compound; space group; system; functional; remark; substitution energy E_sub [eV]
hexagonal gallium telluride; P6_3/mmc; Au atom occupying a Te lattice site, 1 in 16; TM; doubtful: it includes the strain energy of another functional's geometry; 2.01
KIrS2; R3m; Sb substituting for S (site 1 of 2), 1 in 14; rVV10; doubtful: it includes the strain energy of another functional's geometry; 2.30
Y2Co3ZnGe4; C222; Lu substituting for Y, 1 in 6; PBEsol; -; 0.35
Y2Cu4GaAl3; C222; Zn atom occupying an Al lattice site (4-fold site), 1 in 9; r²SCAN; -; 0.49
K2SiP2; Ibam; In atom occupying a Si lattice site, 1 in 6; PET-OMAD-S (machine-learned potential); -; 1.08
NiAs-type PtSn; P6_3/mmc; Zr atom occupying a Sn lattice site, 1 in 16; r²SCAN+D3(BJ)-ATM; -; -0.88
Sr2TiTaO6; Fm-3m; Sc atom occupying a Sr lattice site, 1 in 8; HSE06; doubtful: it includes the strain energy of another functional's geometry; 3.25
TlSe-type InGaSe2; -; Cd atom occupying a Ga lattice site, 1 in 8; HSE06; doubtful: it includes the strain energy of another functional's geometry; 1.00
Bi2Te3-type indium(III) telluride; -; Cu atom occupying an In lattice site, 1 in 14; rVV10; -; 1.15
zinc-blende lithium bromide; -; Te atom occupying a Br lattice site, 1 in 27; r²SCAN; doubtful: the run may have ended in a false, metastable or unconverged electronic or spin state; 3.60
silver gallium telluride; P-4m2; Mg atom occupying an Ag lattice site, 1 in 8; LDA; doubtful: it includes the strain energy of another functional's geometry; -1.06
Pt3Al; P4/mbm; Ta atom occupying a Pt lattice site (site 3 of 3), 1 in 24; PBEsol; doubtful: a label or description may not fit the structure that was computed; -0.93